B2GP-PLYP-D3(BJ)//ωB97X-D3(BJ) run on the gas-phase ion-pair formation e⁻ + W(CO)(NO) → W(NO)⁻ + CO⁺ + e⁻ (remark: not checked against measurements; spin-contaminated; a ground state's spin is unsure) finished: thermodynamic threshold (T = 0 K) = 14.10 eV
DD-r2SCAN run on 4H-carborundum, interstitial F atom complexed with a B substitutional on C, in its lowest form at each charge (remark: not checked against measurements) finished: min eig(P_ij), elastic dipole tensor, q = +1, E_F − E_VBM = 0 (positive for expansion) = 11.4 eV, median eigenvalue of P_ij for q = +1 and E_F = E_v (positive = lattice expansion) = 17.5 eV, P_max(q = +1, E_F = E_VBM), largest eigenvalue of the elastic dipole tensor (positive = expansion) = 30.1 eV
scalar-relativistic LDA run on an isolated pair of neutral Ne and Ir atoms, lowest electronic state found, classical scattering by the repulsive part of the potential, by centre-of-mass energy (remark: not checked against measurements) finished: momentum-transfer cross section at 100 eV = 3.33 Å², momentum-transfer cross section at 300 eV = 2.03 Å², momentum-transfer cross section at 1000 eV = 1.06 Å², momentum-transfer cross section at 3000 eV = 0.531 Å²
r2SCAN on HSE06 geometries run on wurtzite zinc(II) oxide (P6₃mc), native Zn interstitial complexed with a N substitutional on O, charge +2, spin 1/2, about C1 symmetry, nucleus: Zn with 3 O at 1.91 to 2.00 Å and 1 N at 2.20 Å, 2.2 Å from the atom with the most spin finished: zinc-67 nuclear quadrupole coupling constant (NQCC) = 29.1 MHz, Voronoi spin population of the atom = 0.028 electrons
r2SCAN run on P at the Σ5 (310)[001] symmetric tilt grain boundary in fcc Ir, substituting for Ir 0.6 Å from the boundary plane, one solute atom per 0.94 nm² (remark: this method missed its lab check) finished: solute binding energy relative to a substitutional site in bulk Ir, negative if bound = -1.63 eV
ωB97M-V//r2SCAN+rVV10 run on amorphous Si₃N₄ with 4.3 NH₂ and 4.3 NH per 100 Å² of surface, reaction Hf(NMe2)4 → HfC8H24N4* (in which the surface's N-Si bond parts; Hf(NMe2)4 = tetrakis(dimethylamido)hafnium), 1.16 nm² cell (remark: not checked against measurements; its edge-sharing tetrahedra may be unusually reactive; one patch of a glass that a learned potential made; other bonds change too; the slab has a lower form) finished: energy of the adsorbed products relative to the separated reactants, with surface annealing = -2.21 eV
LDA run on t-phase ZrO₂ (space group P42/nmc) with 6.25 cation% Ce, clamped to the polar phase's (111) plane at +1% biaxial strain, in its own lowest orientation, one quasi-random Zr30Ce2O64 cell (remark: not checked against measurements) finished: average ion-clamped dielectric constant ε_∞ = 5.73
r2SCAN with semicore states run on amorphous InGaZnO4, Zn atom (bonded to 4 O at 1.91 to 2.07 Å), defect-free, quenched sample 8 (remark: such values missed their lab check; a learned potential made the glass) finished: QCC C_Q for Zn-67 = 34.5 MHz
r2SCAN+rVV10 run on substrate-free HfO₂ film with a thickness of 3 cation layers, cut parallel to the (111) plane of the polar Pca21 crystal, polar axis c, with 4 × (O replaced by 2 F) on each face per 45 Å² cell, faces named by its polarization as cut (remark: not checked against measurements; the film left that phase as it relaxed, and what it became depends on the search) finished: excess stress per surface in the direction of the 7.11 Å cell edge (positive values tensile) = -1.23 N/m, excess stress per surface transverse to the 7.11 Å cell edge (positive values tensile) = -0.01 N/m, per-face excess shear stress magnitude along the 7.11 Å cell vector = 0.05 N/m
PBEsol on r2SCAN geometries run on cadmium(II) telluride (F4̄3m), slip by 1/2[11̄0] on the (111) plane, in the shuffle set, under 3% tensile strain along the plane's normal, counting the work against that constant stress (remark: not checked against measurements) finished: unstable stacking-fault energy, relaxed only along the normal = 480 mJ/m²
CCSD(T)//ωB97X-D3(BJ) run on dissociative electron ionisation of an isolated SiH₂(OH₂) molecule into SiH(OH₂)⁺, atomic hydrogen and 2 outgoing electrons (remark: not checked against measurements) finished: thermodynamic threshold (T = 0 K) = 9.65 eV
ωB97M(2) with measured sublimation enthalpies run on reaction Mo(acac)3(g) + 1/4 Al(CH3)3(g) → Mo(s) + 1/4 Al(acac)(CH3)2(g) + 5/2 CH3CHCHC(CH3)O(g) + 3/2 CO2(g), acac: acetylacetonate (remark: the same calculation in ωB97M-V missed its lab check) finished: ΔH_rxn(298 K) = 1.01 eV